First-principles data

Compound	Symmetry	Method	Remark	Highest zone-center phonon [cm-1]
tetragonal Ni<sub>3</sub>V<sub>2</sub>	No. 139	hybrid DFT (HSE06)	without LO-TO splitting	309